Simulation summary

## 4H-silicon carbide, W_i center, 4H polytype, neutral
HSE06 (partly with r2SCAN force constants) + T-matrix results
remark: not checked against measurements; from a small supercell, whose images affect the defect strongly
resonant phonon-scattering frequency: 4.3 THz

## zinc-blende boron phosphide, Si_i center, charge +2
HSE06 (partly with r2SCAN force constants) + T-matrix results
remark: not checked against measurements; from a small supercell, whose images affect the defect strongly; the force constants are rough
resonant phonon-scattering frequency: 5.8 THz